| Crystal | Symmetry | Case | Functional | Remark | Substitution energy [eV] |
|---|---|---|---|---|---|
| Sr2Hf3S8 | C2/m | Br substituting for S (site 1 of 3), 1 in 16 | r2SCAN meta-GGA | - | 1.0 |
| ferroelectric orthorhombic ZrO2 | - | substitutional Ba impurity at the Zr site, on 1 of 16 sublattice sites | MS-B86bl | doubtful: it includes the strain energy of another functional's geometry | 7.2 |
| hexagonal ZrP | - | substitutional Sb impurity at the P site (site 1 of 2), on 1 of 16 sublattice sites | MACE-MPA-0 (machine-learned potential) | - | 2.4 |
| hexagonal CaPd2Sn | P6_3/mmc, No. 194 | substitutional Ge impurity at the Sn site, on 1 of 8 sublattice sites | r2SCAN meta-GGA | - | 0.3 |
| orthorhombic Sc7Co2Se2 | Imm2, No. 44 | substitutional Bi impurity at the Sc site (next to 3 Se), on 1 of 21 sublattice sites | DFT-LDA | doubtful: it includes the strain energy of another functional's geometry | 0.8 |
| cubic MoNi5 | F-43m, No. 216 | substitutional Re impurity at the Mo site, on 1 of 4 sublattice sites | vdW-DF3-opt1 | - | 0.8 |
| hexagonal CaAl2Si2 | P6_3/mmc, No. 194 | substitutional As impurity at the Si site, on 1 of 12 sublattice sites | SevenNet-l3i5 (machine-learned potential) | - | -0.9 |
| orthorhombic ZnGaNO | Pca2_1, No. 29 | substitutional P impurity at the N site, on 1 of 8 sublattice sites | DFT-LDA | doubtful: it includes the strain energy of another functional's geometry | 2.1 |
| rhombohedral ZnMn3O7 | R-3, No. 148 | substitutional Li impurity at the Zn site, on 1 of 4 sublattice sites | vdW-DF-cx | not the ground state; doubtful: it includes the strain energy of another functional's geometry | -0.2 |
| chalcopyrite MgSiAs2 | I-42d | Ag substituting for Si, 1 in 16 | r2SCAN+D3(BJ) | - | 3.1 |
| cubic inverse perovskite Ca3GeO | - | substitutional Ta impurity at the Ca site, on 1 of 24 sublattice sites | mBEEF | doubtful: it includes the strain energy of another functional's geometry | 4.4 |
| Cs2Ba3Cu2Sb2S10 | P-1 | Sn substituting for Sb, 1 in 4 | MACE-MPA-0 (machine-learned potential) | - | 0.0 |
| orthorhombic Zr4BN2 | Cmcm, No. 63 | substitutional C impurity at the N site, on 1 of 12 sublattice sites | SevenNet-0 (machine-learned potential) | - | 1.7 |
| MgCu2Zn4 | I4/mmm | In substituting for Mg, 1 in 4 | DFT (PBEsol) | - | 0.8 |
| tetragonal MgHf2Ni9 | P4/mmm, No. 123 | substitutional W impurity at the Hf site, on 1 of 8 sublattice sites | DFT-LDA | doubtful: it includes the strain energy of another functional's geometry | 1.2 |
| rhombohedral In6GaP3As4 | R3m, No. 160 | substitutional Te impurity at the As site (site 4 of 4), on 1 of 16 sublattice sites | r2SCAN meta-GGA | doubtful | 0.6 |
| monoclinic VMoSb4 | Cm, No. 8 | substitutional Bi impurity at the Sb site (next to 2 Mo, 3 Sb and 1 V), on 1 of 24 sublattice sites | HSE06 hybrid DFT | - | 0.8 |
| monoclinic SrCaSn2Te4 | P2/m, No. 10 | substitutional Ge impurity at the Sn site (site 1 of 2), on 1 of 8 sublattice sites | DFT (PBEsol) | - | 0.7 |
| Sr2AgGeSi2 | Fmmm | C substituting for Si, 1 in 8 | HSE06 hybrid DFT | - | 2.7 |
| monoclinic CsBiO2 | C2/c, No. 15 | substitutional Sb impurity at the Bi site, on 1 of 8 sublattice sites | MACE-MPA-0 (machine-learned potential) | - | -0.7 |
| monoclinic SnPt3Se8 | C2/m, No. 12 | substitutional Ga impurity at the Pt site (site 1 of 2), on 1 of 6 sublattice sites | rVV10 | doubtful: it relaxed to a cell whose proportions differ from the given one's by over 8% | 0.1 |
| rhombohedral CaCu4P2 | R-3m, No. 166 | substitutional Co impurity at the Cu site (6-fold site), on 1 of 16 sublattice sites | DFT (PBEsol) | - | 0.1 |
| Hf2S | P63/mmc | Mn substituting for Hf, 1 in 16 | PET-OMat-S (machine-learned potential) | - | 1.5 |
| AgInSbS4 | Imma | Br substituting for S (next to 1 Ag, 1 In and 2 Sb), 1 in 16 | DFT (PBEsol) | - | -0.6 |
| tetragonal ordered NaBr0.2I0.8 | I4/mmm, No. 139 | substitutional Te impurity at the I site (site 2 of 2), on 1 of 12 sublattice sites | DFT-LDA | doubtful: it includes the strain energy of another functional's geometry | 3.2 |
| OsSbTe | P21/c | Ru substituting for Os, 1 in 16 | HSE06 hybrid DFT | doubtful: it includes the strain energy of another functional's geometry | -0.8 |
| hexagonal Nb6CN5 | P-6m2, No. 187 | substitutional P impurity at the N site (site 2 of 3), on 1 of 20 sublattice sites | r2SCAN+rVV10 | - | 3.0 |
| rhombohedral V7Mo | R-3m, No. 166 | substitutional Ti impurity at the Mo site, on 1 of 4 sublattice sites | MS-PBEl | doubtful: it includes the strain energy of another functional's geometry | 0.6 |
| A15 Nb3Ge | Pm-3n | Gd substituting for Nb, 1 in 24 | DFT (PBEsol) | - | 1.2 |
| monoclinic Ge9Si5 | Cm, No. 8 | substitutional Sn impurity at the Si site (site 2 of 5), on 1 of 15 sublattice sites | r2SCAN+SOC | doubtful: it includes the strain energy of another functional's geometry | 0.3 |
| IrSn2 | Fm-3m | Sb substituting for Sn, 1 in 16 | r2SCAN meta-GGA | - | 0.1 |
| Al6C3N2 | R-3m | Fe substituting for Al (next to 3 C), 1 in 24 | DFT (PBEsol) | doubtful | 2.1 |